First-principles data

adsorbed Ti atom (Ti_ad) on free-standing monolayer 1T-SnSe₂ was studied in r2SCAN+rVV10 (remark: depends on the cell's size; the same atoms are lower as another defect; not checked against measurements), where its formation energy in the 0 charge state from hcp Ti equals -0.80 eV.
Within hybrid DFT (HSE06), substitutional Bi on the N site (Bi_N) in freestanding monolayer h-BN (remark: depends on the cell's size; a lower bound, as the guest's own compounds aren't counted; not checked against measurements) is found to have a ΔHf(q = 0), B-rich, Bi referenced to its elemental solid of 4.33 eV and a ΔHf(q = 0), N-rich, Bi referenced to its elemental solid of 7.00 eV.
Within hybrid DFT (HSE06), N on Se's site in free-standing monolayer 2H-WSe2 (remark: a lower bound, as the guest's own compounds aren't counted; not checked against measurements) is found to have a defect formation energy in the neutral charge state, W-rich limit, N₂ gas as the N reservoir of 0.63 eV and a defect formation energy in the neutral charge state, Se-rich limit, N₂ gas as the N reservoir of 1.60 eV.
Within hybrid DFT (HSE06), O_S in free-standing monolayer 2H-MoS₂ under 4% biaxial tensile strain (remark: not checked against measurements) is found to have a neutral formation energy from O₂ gas and α-S of -0.49 eV.
Within r2SCAN+rVV10, bromine atom replacing selenium in a free-standing 1T-PtSe₂ monolayer (remark: not checked against measurements) is found to have a neutral defect formation energy (solid bromine and solid selenium references) of 0.78 eV.
free-standing 2H-WS₂ monolayer with F at the S site was studied in hybrid DFT (HSE06) (remark: a lower bound, as the guest's own compounds aren't counted; not checked against measurements), where its defect formation energy in the neutral charge state, W-rich limit, F₂ gas as the F reservoir equals -1.28 eV and its defect formation energy in the neutral charge state, S-rich limit, F₂ gas as the F reservoir equals 0.09 eV.
boron interstitial embedded in the layer of an unsupported 2H-MoTe₂ monolayer was studied in hybrid DFT (HSE06) (remark: not checked against measurements), where its formation energy in the 0 charge state from α-B equals 1.28 eV.
Within r2SCAN+rVV10, nickel interstitial embedded in the layer of an unsupported 2H-MoSe₂ monolayer (remark: the same atoms are lower as another defect; not checked against measurements) is found to have a defect formation energy in the neutral charge state, with the Ni chemical potential set by fcc Ni of 2.32 eV.
a single Au atom adsorbed on the Se side of free-standing 2H Janus MoSSe monolayer was studied in hybrid DFT (HSE06) (remark: not checked against measurements), where its defect formation energy in the neutral charge state, with the Au chemical potential set by fcc Au equals 2.47 eV.
Within rev-vdW-DF2, Mn on Zr's site in free-standing monolayer 1T-ZrS2 (remark: a lower bound, as the guest's own compounds aren't counted; not checked against measurements) is found to have a neutral-state formation energy at Zr-rich chemical potentials, with alpha-phase manganese as the Mn source of 3.74 eV and a neutral-state formation energy at S-rich chemical potentials, with alpha-phase manganese as the Mn source of -0.96 eV.
O₂ occupying one Se site in an unsupported 1T-phase HfSe₂ monolayer was studied in rev-vdW-DF2 (remark: depends on the cell's size; the same atoms are lower as another defect; a lower bound, as the guest's own compounds aren't counted; not checked against measurements), where its defect formation energy in the neutral charge state, Hf-rich limit, O₂ gas as the O reservoir equals -6.77 eV and its defect formation energy in the neutral charge state, Se-rich limit, O₂ gas as the O reservoir equals -4.86 eV.
free-standing MoSi₂N₄ monolayer with an Cl adatom was studied in r2SCAN+rVV10 (remark: not checked against measurements), where its neutral defect formation energy referenced to Cl₂ gas equals -0.23 eV.
substitutional Si on the P site in freestanding single-layer black phosphorus was studied in hybrid DFT (HSE06) (remark: not checked against measurements), where its formation energy when neutral (from diamond-structure Si and black P) equals 0.96 eV and its formation energy when neutral (with P from the monolayer itself and the rest from the elements) equals 0.96 eV.
adsorbed Sn atom (Sn_ad) on free-standing monolayer 1T-SnS₂ was studied in hybrid DFT (HSE06) (remark: depends on the cell's size; not checked against measurements), where its formation energy in the 0 charge state from α-Sn equals 0.99 eV, its E^f(q = 0) at the Sn-rich limit equals 0.99 eV and its E^f(q = 0) at the S-rich limit equals 2.34 eV.
Within r2SCAN+rVV10, an adatom of Sn on free-standing monolayer SnSe (puckered) (remark: not checked against measurements) is found to have a formation energy in the 0 charge state from α-Sn of 1.59 eV, an E^f(q = 0) at the Sn-rich limit of 1.59 eV and an E^f(q = 0) at the Se-rich limit of 2.24 eV.
rhenium atom replacing zirconium in a free-standing 1T-ZrSe₂ monolayer was studied in r2SCAN+rVV10 (remark: not checked against measurements), where its formation energy when neutral (from hcp Re and hcp Zr) equals 4.78 eV.